{"compound": "α-silver metavanadate", "method": "r²SCAN", "ρ_calc [g/cc]": 4.76, "formation energy ΔEcp relative to the most competing phases [meV/atom]": 5, "cohesion energy [eV per atom]": 5.06, "observed": "AgVO3 (orthorhombic): density 5200 kg/m³"}
{"compound": "orthorhombic EuTiNbO6", "space_group": "P2_12_12_1", "method": "r²SCAN", "ρ_calc [g/cc]": 5.95, "formation energy ΔEcp relative to the most competing phases [meV/atom]": 14, "cohesion energy [eV per atom]": 6.57}
{"compound": "hexagonal Fe3GaAs", "space_group": "P-6m2", "method": "PBE", "ρ_calc [g/cc]": 7.51, "formation energy ΔEcp relative to the most competing phases [meV/atom]": 77, "cohesion energy [eV per atom]": 4.16, "electronic DOS g(EF) [per eV per atom]": 0.65}
{"compound": "rhombohedral RbCoMn3O8", "space_group": "R-3m", "method": "r2SCAN+rVV10", "ρ_calc [g/cc]": 3.89, "formation energy ΔEcp relative to the most competing phases [meV/atom]": 4, "cohesion energy [eV per atom]": 4.96}
{"compound": "tetragonal KMgAs", "space_group": "P4/nmm", "method": "PBE", "ρ_calc [g/cc]": 2.79, "cohesion energy [eV per atom]": 2.47}
{"compound": "LiNdTiO4", "space_group": "P4/nmm", "method": "r²SCAN", "ρ_calc [g/cc]": 5.22, "formation energy ΔEcp relative to the most competing phases [meV/atom]": 15}
{"compound": "hexagonal Co2Mn3O8", "space_group": "P6_3mc", "method": "r2SCAN+U", "ρ_calc [g/cc]": 5.16, "formation energy ΔEcp relative to the most competing phases [meV/atom]": 14, "observed": "Co2Mn3O8 (orthorhombic, Pmn21): density 5.13 g/cm³"}
{"compound": "tetragonal SrHgSiS4", "space_group": "I-4", "method": "r2SCAN+rVV10", "ρ_calc [g/cc]": 4.49, "cohesion energy [eV per atom]": 3.98}
{"compound": "monoclinic Ag2MnTe2", "space_group": "Cc", "method": "r2SCANh", "ρ_calc [g/cc]": 6.35}
{"compound": "orthorhombic SrYPt2", "space_group": "Cmcm", "method": "PBE", "ρ_calc [g/cc]": 9.47, "cohesion energy [eV per atom]": 5.18, "electronic DOS g(EF) [per eV per atom]": 0.52}
{"compound": "beta-tellurium trioxide", "method": "r2SCAN+rVV10", "ρ_calc [g/cc]": 6.42, "formation energy ΔEcp relative to the most competing phases [meV/atom]": -74, "cohesion energy [eV per atom]": 3.78, "observed": "density 5.07 g/cm³"}
{"compound": "Li4PdZnGe2", "space_group": "P-4m2", "method": "r²SCAN", "ρ_calc [g/cc]": 5.14, "formation energy ΔEcp relative to the most competing phases [meV/atom]": 0, "cohesion energy [eV per atom]": 2.92, "electronic DOS g(EF) [per eV per atom]": 0.24}
{"compound": "rhombohedral RbCuSb2Te4", "space_group": "R3m", "method": "r2SCAN+rVV10", "ρ_calc [g/cc]": 5.79, "formation energy ΔEcp relative to the most competing phases [meV/atom]": 55, "cohesion energy [eV per atom]": 2.88}
{"compound": "FePt5P", "space_group": "P4/mmm", "method": "r²SCAN", "ρ_calc [g/cc]": 16.86, "formation energy ΔEcp relative to the most competing phases [meV/atom]": -24, "cohesion energy [eV per atom]": 5.61, "electronic DOS g(EF) [per eV per atom]": 0.27}
{"compound": "monoclinic Li(NH3)Br", "space_group": "P2_1", "method": "optB86b-vdW", "ρ_calc [g/cc]": 2.16, "formation energy ΔEcp relative to the most competing phases [meV/atom]": -19}
{"compound": "monoclinic ordered Rb0.6K0.4I", "space_group": "C2/m", "method": "r2SCAN+rVV10", "ρ_calc [g/cc]": 3.47, "formation energy ΔEcp relative to the most competing phases [meV/atom]": 2, "cohesion energy [eV per atom]": 2.86}